γ-InSe:Cd (R3m) with 6.25% of In replaced by Cd (1.1 × 10^21 cm^-3), bulk layered crystal, periodic array of neutral dopants, site beside 3 Se and 1 In (in its layer's lower half, along z), at the undoped r2SCAN+rVV10 lattice, site symmetry 3m, no spin-orbit coupling | TASK on r²SCAN+rVV10 geometries (remark: the same calculation in HSE06 missed its lab check; another form is close in energy, and other methods may prefer it; the mass is rough, as the band is strongly mixed) | hole effective mass from the plasma frequency: 0.706 m₀ | ħω_p: 1.44 eV
AlP (F-43m) with Mg on 1.56% of the Al sites (3.8×10²⁰ cm⁻³), periodic array of neutral dopants, at the undoped r2SCAN lattice, no spin-orbit coupling | r2SCAN meta-GGA (remark: the same calculation in HSE06 missed its lab check) | hole effective mass from the plasma frequency: 0.734 m₀ | ħω_p: 0.845 eV